HSE06 gives the (11-20) surface of Pt4Cu3Al3 [P3m1] (4.2 Å film) a calculated band gap of 0.0 eV.
PET-OMAD-S (machine-learned potential) predicts that Al4 In2 P3 Sb3 [P3m1] has a formation energy of -0.2 eV per atom.
r²SCAN predicts that As_Sb (4-fold site) in Ba1 Pd2 Sb2 [P4/nmm] (1/12 substitution) has a substitution energy of 0.1 eV.
SevenNet-0+D3(BJ) (machine-learned potential) gives Pt1 S3 Se1 Sn1 [Cm] (remark: without LO-TO splitting) a highest zone-center phonon of 306 cm⁻¹.
DSH gives Vac_As× in As1 B3 P2 [P3m1] (simulation box of 24 atoms) (remark: doubtful) a calculated gap between filled and empty levels of 0.000 eV, a net spin moment of the cell of 0.250 μB and a largest spin moment on one atom of 0.088 μB.
PBEsol predicts that Ga2AlNP2 [Cm] has a lattice constant a of 12.28 Å, a lattice constant b of 3.619 Å and a lattice constant c of 10.16 Å.
PBEsol predicts that C4 Mo2 Ti1 Zr1(010) [C2/m] (6.2-Å-thick slab) has a surface energy of 3.1 J/m².
r²SCAN predicts that Al8 As1 N2 P4 Sb1 [Fmm2] has a mean distance from As to its 4 nearest neighbours of 2.412 Å.